Computed values

Compound; Symmetry; Case; Theory; Remark; Result
monoclinic ZrO2; P21/c; Ca on Zr's site next to N on O's site, charge +3, at a 3-fold site of O, C1 symmetry; HSE06 at r2SCAN's lattice; the structure may be metastable in r2SCAN; average distance between the defect N atom and 2 neighboring O atoms 1.245 Å
diamond (carbon); -; cadmium on a lattice site, charge +1, spin 3/2, about Td symmetry, nucleus: C with 4 C at 1.52 to 1.55 Å, 2.27 Å from the atom with the most spin, mean of 12 alike; r2SCAN on HSE06 geometries; in a test radical the isotropic part was over 25% off the all-electron value; "¹³C Fermi contact term a 11.2 MHz; dipolar ¹³C hyperfine coupling constant T (A∥ = a_iso + 2T) 1.85 MHz"
H diffusion into the Al-terminated γ-TiAl(110) surface; -; indices of the four-atom cell, the most weakly bound atom of an adsorbed layer of 10.2 H atoms/nm² (7 per cell), with the others left on the surface, from its most stable site on the surface to that up to 2.15 Å deep; r2SCAN+rVV10 on rescaled rev-vdW-DF2 geometries; "not checked against measurements; the slab may have a lower magnetic state"; ZPE-uncorrected overall barrier 1.03 eV
adsorbate-free W(110); -; one impact of a neutral 25 eV Xe atom, at normal incidence, aiming point 0.1 Å from the highest W atom, line of incidence 0.10 Å from surface W and 1.48 Å from W at a depth of 2.1 Å, substrate at 0 K, depths relative to the highest substrate atom, positive into the substrate; r2SCAN molecular dynamics; one trajectory, not a mean; "distance from the impinging particle to its closest neighbor after 1.3 fs of simulation time 4.67 Å; distance from the impinging particle to its closest neighbor after 11.6 fs of simulation time 4.05 Å; distance from the impinging particle to its closest neighbor after 22.3 fs of simulation time 3.40 Å; distance from the impinging particle to its closest neighbor after 33 fs of simulation time 2.75 Å; distance from the impinging particle to its closest neighbor after 44.1 fs of simulation time 2.11 Å; distance from the impinging particle to its closest neighbor after 54.9 fs of simulation time 1.82 Å"
tantalum nitride Ta₄N₃; I4/mmm; interstitial fluorine (Fᵢ) diffusion, fastest direction, approximately isotropic, F kicking N out of its site; RPBE + harmonic transition-state theory on rescaled r2SCAN geometries and vibrations; not checked against measurements; "common logarithm of the diffusion constant in m² s⁻¹ at 100 °C -38.4; common logarithm of the diffusion constant in m² s⁻¹ at 400 °C -24.1; common logarithm of the diffusion constant in m² s⁻¹ at 800 °C -17.6; apparent activation energy of the diffusion coefficient at 400 °C 2.36 eV; log10 of the diffusion pre-exponential factor D0 (m²/s) at 400 °C -6.5"
β-gallium(III) oxide; -; silicon–calcium defect pair (Si_Ga–Ca_Ga), most stable configuration of each charge state; HSE06; not checked against measurements; "(0/+1) donor level above the valence band 0.51 eV; d(ET − EV)/dp, +1/0 level -7 meV/GPa; pressure coefficient of EC − ε(+1/0) 53 meV/GPa"
amorphous-phase In₂O₃; -; "O atom (bonded to 3 In; 3.65 Å from the defect) at an O vacancy (charge +2; the missing O was bonded to 4 In; nearest metals In at 2.3 Å, In at 2.5 Å, In at 2.5 Å, In at 2.7 Å and In at 3.7 Å)"; r2SCAN; "such values missed their lab check; a learned potential made the glass"; "electric quadrupole coupling constant C_Q of the O-17 nucleus 4.93 MHz; quadrupolar asymmetry parameter ηQ 0.33"
(0001) face of wurtzite-structure ZnO after hydroxylation, carrying 5.6 OH bridges per nm²; -; "surface O atom (bonded to H and Zn, and to Sn of the adsorbate; donating an H bond to O; 0.5 Å above the adsorbate-free surface's top heavy atom) beside the adsorbed product of the step O-Sn(NMe2)3* + H2O → O-Sn(NMe2)2(OH)* + HNMe2 (earlier: Sn(NMe2)4 binds at O-H and loses NMe2 as HNMe2), surface concentration Γ = 0.92 nm⁻²"; PBEsol ΔSCF on r2SCAN+rVV10 geometries; "its lab check passed, but had no case like this; the slab has an unscreened polarization field; the slab's own field lowers the top's lines by roughly 0.2 eV against the substrate's; the product may have lower forms"; "O 1s binding energy (referenced to the vacuum level of the adsorbate-free surface, calibrated to one measured line) 534.60 eV; XPS chemical shift of O 1s from the substrate component 1.08 eV"